Computed values

| formula | space group | method | remark | enthalpy of mixing ΔH_mix from the R3 end members Co4ZnSi3 and Co4CdSi3 [meV per atom] |
|---|---|---|---|---|
| Co8ZnCdSi6 | R3 | DFT-r2SCAN | doubtful: it includes the strain energy of another functional's geometry | 5.940 |